Yb₃YNi₄Sb₄ (P4̄3m, #215), at 12 GPa / GGA-PBEsol / magnetization M 0.10 μB/atom
CaCo₂B₂ (Fddd, #70) / GGA-PBE / magnetization M 0.00 μB/atom